uncovered Rh(111) surface, reaction Pt(MeCp)Me3 → Pt(MeCp)Me2* + Me* (dissociative adsorption), A = 0.99 nm² per surface cell; rev-vdW-DF2//r2SCAN+rVV10 (remark: r2SCAN+rVV10 missed its lab check on barriers; a barrierless path may exist; a lower path may exist; its electronic state is in doubt; r2SCAN+rVV10's magnetism here may be an artefact); activation barrier (from the adsorbed state): 0.57 eV; transition-state energy (relative to the separated reactants): -0.32 eV; reverse barrier: 0.17 eV; overall barrier (largest rise from any state to a later one): 0.57 eV
a-SiO$_{2}$ (4.1 OH/nm²), band of the bend of OH bonded to Si (mixed with the Si-O stretch of OH bonded to Si; the lower in wavenumber of 2 such; 3 modes per cell) at the reacting site after the step O-H* + HfCl4 → O-HfCl3* + HCl, in-plane cell area of 1.5 nm²; GGA-PBEsol (remark: not checked against measurements; one small patch, and a learned potential made the glass; the product may have lower forms; rough, from few k-points); infrared intensity (per cell, summed over both in-plane directions): 1000 km/mol
Mo(110)-(2×1) with 0.5 ML of O in threefold hollow sites, surface Mo atom (bonded to 2 O and 10 Mo, and to O of the adsorbate; 1.0 Å below the adsorbate-free surface's top heavy atom) beside reacted Ti(OiPr)4 (split into C9H21O3Ti (on Mo and O) and C3H7O (on Mo)), at a coverage of 0.55/nm²; RPBE ΔSCF on r2SCAN+rVV10 geometries (remark: its lab check passed, but had no case like this; other products may be lower); core-level Mo 3d5/2 binding energy (from the Fermi level, calibrated to one measured line): 228.33 eV; core-level Mo 3d5/2 binding-energy shift (relative to the substrate's own line): 0.43 eV
tetragonal (P42/nmc) HfO$_{2}$ co-doped with Al on 3.12% and Y on 3.12% of the cation sites, with compensating vacancies on 1.56% of the O sites, zero stress, one Hf$_{30}$AlYO$_{63}$ special quasirandom structure (SQS); r2SCAN+rVV10 (remark: the tetragonal cell is distorted, and is tetragonal only on average); density: 10.106 g/cm³; effective polar phonon frequency: 239 cm-1
cubic ordered In$_{0.75}$Al$_{0.25}$As (P$\bar{4}$3m, cubic), K$_\text{Al}$ center, ordered phase of the alloy; HSE06 hybrid DFT; distance from the K atom to its nearest neighbour, As (charge -2): 2.99 Å; displacement of the K atom from the lattice site (charge -2): 1.04 Å
silicon (100) surface in the 2×1 reconstruction with one fluorine atom at each end of every dimer, etch step F(g) → F (on the site's own Si), with the surface's Si-Si parted (the first reaction of F• near the Si-Si dimer bond of (*Si)2(*SiF)SiF; biaxially strained by -2%), simulation cell of 1.14 nm²; RPBE//r2SCAN+rVV10 (remark: r2SCAN+rVV10 missed its lab check on barriers; a barrierless path may exist; another bond may react more easily; semilocal DFT tends to lower or remove radicals' barriers; the etchant has already bound at the start; the saddle may be that of another motion); activation barrier (from the start of the path): 0.35 eV; transition-state energy (relative to the separated reactants): -2.77 eV
1T-HfS$_{2}$ (P$\bar{3}$m1, trigonal), Gd$_\text{Hf}$ center; HSE06 + a hydrogenic model with r2SCAN's band mass (remark: not checked against measurements; 4f levels left out); transition level above valence band (0/-1): 0.03 eV; transition level below conduction band (0/-1): 1.83 eV
H interstitial in amorphous In-Ga-Sn-O (In:Ga:Sn = 1:1:1), charge state -1, H bonded to Sn (1.79 Å) and In (1.81 Å), closest O 2.24 Å away from H; r2SCAN meta-GGA (remark: a learned potential made the glass; this method's wavenumbers just missed their lab check); highest harmonic wavenumber of H: 1914 cm-1; Bader charge of H: -0.40 e
otherwise H-covered 4H-SiC(0001), reaction H(g) + SiH2Cl* → SiH2* + HCl(g) (abstraction by a radical) at a surface Si atom, a neighbouring Si bears H, 0.98 nm² cell; rev-vdW-DF2//r2SCAN+rVV10 (remark: not checked against measurements); adsorption energy before reaction (negative if bound): -0.03 eV; reaction energy (from the separated reactants to the separated products): -0.31 eV; reaction energy (from the separated reactants to the adsorbed products, before desorption): -0.42 eV; desorption energy of the gaseous product: 0.12 eV
orthorhombic Ni1 Si1 (Pnma, orthorhombic), P bound to the Si vacancy; r2SCAN meta-GGA (remark: not checked against measurements; the lowest interstitial has a host atom off its site, which may take a high barrier to reach; in the undisturbed crystal it would dissolve less, bind to vacancies much more strongly and perhaps move faster); log10 of the vacancies per host atom needed to trap half of the P (100 °C): -57.9; log10 of the vacancies per host atom needed to trap half of the P (400 °C): -32.0; log10 of the vacancies per host atom needed to trap half of the P (800 °C): -20.1
cristobalite-like GeSe$_{2}$ (I$\bar{4}$2d, tetragonal), Bi$_\text{Se}$ center; r2SCAN+rVV10 with HSE06 band edges (remark: this method missed its lab check on levels); zero phonon line (hole capture at charge -1): 1.65 eV; relaxation energy (hole capture at charge -1): 0.51 eV; mean phonon energy (hole capture at charge -1): 15 meV; lower bound on the Huang Rhys factor (hole capture at charge -1): 34.4; classical barrier to nonradiative capture (hole capture at charge -1): 0.64 eV; emission width at 300 K (hole capture at charge -1): 0.39 eV
attack of the HO$_{2}$⁻ anion on the Si-N bond of the silicon nitride model cluster Si(NH$_{2}$)$_{2}$(OH)-NH$_{2}$ in aqueous solution, cleaving it with the O-O bond of the anion preserved, with 3 extra explicit water molecules and 1 M etchant, via an associative route; DLPNO-CCSD(T)/CBS//B3LYP-D4 plus ωB97M-V/SMD solvation (remark: this method missed its lab check; ωB97M-V's Si-N barriers are far below those from measured etch rates); Gibbs energy barrier at 25 °C (largest rise from the reactants or any minimum reached first): 40.6 kJ/mol; log10 of the Eyring rate per bond in s⁻¹ (25 °C, 1 mol/L of etchant): 5.7
interstitial O near the a-Al$_{2}$O$_{3}$/a-SiO$_{2}$ interface, 0.9 Å from interface 2 in a-Al$_{2}$O$_{3}$, bonded to 4 Al for q = +2 and to 4 Al for q = -2; HSE06 hybrid DFT (remark: one site in one model; the defect moves or rebonds away from this site; a charge may be bound only by the small cell); net spin moment (charge state -1): 1 μB; length of the O atom's shortest bond, to Al (charge state -1): 1.734 Å; intrinsic atomic orbital (IAO) charge of the O atom (charge state -1): -0.90 e; largest Hirshfeld spin of one atom, on O (charge state -1): 0.56 μB
fluorinated monoclinic ZrO2(-111), with 18.0 F per nm², ligand transfer F* + AlCl(CH3)2 → CH3* + AlFCl(CH3), which hands CH3 to a top Zr atom (originally bonded to 5 F and 3 O; already with 1 CH3 in place of as many F), 1.33 nm² cell; ωB97M-V//r2SCAN+rVV10 (remark: not checked against measurements; the starting surface has a lower form; the surface is metastable, as it has a lower form); adsorption energy before reaction (negative if bound): -1.54 eV; reaction energy (from the separated reactants to the separated products): 0.77 eV
adsorbate-free zinc-blende ZnS(110) surface, etch step CH3F(g) → CH3 (on 1 S) + F (on 1 Zn) (CH3F breaking its C-F bond), surface area of 1.22 nm² per cell; r2SCAN+rVV10; F-C distance at the transition state (a bond that the reaction breaks): 1.92 Å; lower bound on the transition state's imaginary frequency: 464 cm-1
a-InZnO (In:Zn = 1:1), Zn atom (bonded to 4 O at 1.92 to 2.03 Å) (the 2nd highest in coupling of 3 such), defect-free quenched configuration #7; LAK on r2SCAN geometries (remark: such values missed their lab check; a learned potential made the glass); quadrupole coupling C_Q of ⁶⁷Zn: -16.4 MHz
(10$\bar{1}$0) surface of GaN with one NH$_{2}$ bonded to each surface Ga and one H bonded to each surface N, recoil ejection of Ga(NH2) from the surface, T = 0 K, supercell area 0.99 nm², outward normal recoil of the whole Ga(NH$_{2}$) species, with its Ga atom 2.47 Å deeper than the topmost atom and 3 Ga–N bonds to the surface; r2SCAN meta-GGA; mean length of its Ga-N bonds to the surface (before the kick): 1.96 Å; Ga-N bond length within the group (before the kick): 1.89 Å; mean N-H bond length within the group (before the kick): 1.02 Å; total Bader charge of the group (before the kick): 1.06 e; Bader charge of the kicked Ga (before the kick): 1.63 e; mean Bader charge of the N bonded to it (before the kick): -1.58 e
amorphous In-Ga-Zn-O (In:Ga:Zn = 3:2:1), Zn atom (neighbours O at 1.88, 1.92, 2.12 and 2.16 Å; nearest metal Ga at 3.04 Å; 2.79 Å from the defect) at interstitial H (charge +1; as a hydroxyl; nearest metals In at 2.5 Å, Zn at 2.5 Å, Zn at 2.8 Å, In at 2.9 Å and In at 3.0 Å); LAK ΔSCF on r2SCAN geometries (remark: not checked against measurements; a learned potential made the glass; without the cell's charged background, about 0.2 eV higher per unit of positive charge); core-level Zn 2p binding-energy shift (relative to its element's mean in the defect-free film): 0.39 eV
the reaction Ru(Cp)* + H* → Ru* + CpH* on Al/Ru-terminated RuAl(110); optB88-vdW//rev-vdW-DF2 (remark: the same calculation in rev-vdW-DF2 missed its lab check; only an estimate, as no saddle converged); activation barrier from the separately adsorbed reactants: 2.43 eV
Al1 N1, (Ga$_\text{Al}$ + Li$_\text{Al}$) complex, defect charge 0, total spin 1, approximate point group Cs; DD-PBE0 on HSE06 geometries; net spin on all the Al atoms: 0.00 electrons; net spin on all the Ga atoms: 0.00 electrons; net spin on all the Li atoms: 0.06 electrons; net spin on all the N atoms: 1.94 electrons
perovskite SrZrO$_{3}$ with 4 Sr replaced by Ca in a supercell of 8 formula units, one quasi-random atomic arrangement, vanishing stress tensor, symmetry Pm, pseudo-cubic axes a, b, c from shortest to longest; DFT-LDA (remark: the same calculation in r2SCAN+rVV10 missed its lab check; the perovskite cell's tilts and polarity may come from its cation order; the cell is polar, so this may be a frozen ferroelectric's response); soft-mode share of the ionic permittivity along c: 0.18
a free-standing (001) film of 6 cation layers cut from monoclinic (P21/c) ZrO2, 2×1 cell, bare, doped with 2 Sm for Zr and 1 O vacancy per 54 Å² cell, dopants in the second cation layer; PBEsol on r2SCAN+rVV10 geometries (remark: the same calculation in r2SCAN+rVV10 missed its lab check; includes a lasting rearrangement of the host; the doped film is only metastable with the dopants in the middle; includes a rearrangement of a face with the dopants in the middle); segregation energy from the film's middle (negative if favorable): -0.543 eV per Sm
Cd1 Te1, Sb$_\text{Cd}$ center, spin magnetic moments of 0 and 1 μB in charge states +1 and 0, respectively; r2SCAN meta-GGA (remark: such values missed their lab check); relaxation energy (charge +1, from the geometry of charge 0): 0.71 eV
rutile SnO$_{2}$, N$_\text{O}$ center, spin magnetic moments of 1 and 0 μB in charge states 0 and -1, respectively; DD-r2SCAN; mass-weighted displacement ΔQ between the charge states (0/-1): 2.40 amu^½ Å; largest displacement of an atom between the charge states (0/-1): 0.12 Å